First-principles data

Formula & System & Functional & Remark & Electron work function [eV] \\
\hline
bare c-TaN(100) (distorted) & inhibitor layer of 3-hexyne (bound by hexyne → C6H9* + ½ H2), 1.54 nm² supercell, coverage of 0.6 molecules/nm² & r2SCAN+rVV10 & its electronic state is in doubt & 3.34 \\
disordered RuO2 layer on Ru(0001), with 3.8 OH per nm² (a model of ruthenium's native oxide) & full inhibitor layer of 3-hexyne (bound by hexyne → C6H10*), 1.57 nm² cell, 0.6 molecules per nm² & r2SCAN+rVV10 & one more molecule would fit; one patch of a glass that a learned potential made & 4.62 \\
bare ruthenium(0001) & inhibitor layer of (tert-butyl)(dimethylamino)dimethylsilane (bound by SiMe2(tBu)(NMe2) → SiC8H20N* + ½ H2), 1.57 nm² supercell, coverage of 0.6 molecules/nm² & r2SCAN+rVV10 & - & 4.05 \\
TiN(100) (clean surface) & full inhibitor layer of p-toluidine (bound by toluidine → C7H8N* + ½ H2), 1.78 nm² supercell, coverage of 5.6 molecules/nm² & r2SCAN+rVV10 & - & 3.51 \\
bare tantalum(110) & full inhibitor layer of aniline (bound by aniline → C6H6N* + ½ H2), 1.23 nm² supercell, coverage of 2.4 molecules/nm² & r2SCAN+rVV10 & - & 3.00 \\
bare Mo(110) & full inhibitor layer of 1-hexene (bound by BuCHCH2 → BuCHCH2*), 1.54 nm² cell, 3.3 molecules per nm² & r2SCAN+rVV10 & another form of the layer is likelier & 3.20 \\
bare tetragonal W2N(001), of the β-Mo2N type & inhibitor layer of (dimethylamino)trimethylsilane (bound by SiMe3(NMe2) → SiC5H14N* + ½ H2), 1.46 nm² cell, 0.7 molecules per nm² & r2SCAN+rVV10 & the slab has a lower form & 3.14 \\
bare tungsten(110) & full inhibitor layer of (dimethylamino)dimethyl(3,3,3-trifluoropropyl)silane (bound by SiMe2(C2H4CF3)(NMe2) → SiC6H13NF3* + CH3*), 1.48 nm² supercell, coverage of 1.3 molecules/nm² & r2SCAN+rVV10 & this form may be reached only by further steps & 3.99 \\